- α-Al2O3 (R-3c), Cd on Al's site, charge +1, spin 1, about C3 symmetry, nucleus: O with 3 Al at 1.84 to 1.96 Å and 1 Cd at 2.04 Å, 2.8 Å from the atom with the most spin, mean of 3 alike: HSE06 p contribution to the site's PAW-sphere spin magnetisation 0.202 electrons